Simulation summary

formula, system, method, result
"subsurface B interstitial in tetragonal MoSi2(110), Mo/Si-terminated", "1.9 B atoms/nm², most stable site 2.15 to 4.3 Å deep", rev-vdW-DF2, B z-coordinate relative to the top atoms of the clean slab (positive towards vacuum) -3.36 angstrom; nearest B–Si separation 1.99 angstrom; Bader charge on B -1.87 e
adsorbed B atom on NiSi(010) with mixed Ni–Si termination, "axes b < a < c, 1.7 B atoms/nm², most stable site", rev-vdW-DF2, B z-coordinate relative to the top atoms of the clean slab (positive towards vacuum) 0.56 angstrom; nearest B–Si separation 1.93 angstrom; nearest B–Ni separation 1.96 angstrom; Bader charge on B -0.97 e